{"compound": "SnTiScN(10-10) surface", "space_group": "P63mc", "system": "13.7 Å slab", "method": "DFT-HSE06", "work function [eV]": 3.5}
{"compound": "GaNi5Ir2(110) surface", "space_group": "Fmmm", "system": "4.2 Å slab", "method": "HSE12s", "remark": "doubtful", "work function [eV]": 4.5}
{"compound": "Ta4NbCN4", "space_group": "P3m1", "system": "neutral Ta-on-Nb antisite, 40-atom cell", "method": "AM05", "density of states within about 0.4 eV of the Fermi energy [states/eV per atom]": 0.318}
{"compound": "NiFe5", "space_group": "C2/m", "method": "DFT-PBEsol", "remark": "not the ground state", "density of states within about 0.2 eV of the Fermi energy [states/eV per atom]": 1.490, "spin polarization around the Fermi energy [%]": -6.48, "Hill-averaged shear modulus GH [GPa]": 163.0, "Young's modulus (Voigt–Reuss–Hill average) [GPa]": 405.9, "largest single-site spin moment (m_max) [μ_B]": 1.270, "Poisson's ratio from the Hill-averaged bulk and shear moduli": 0.245}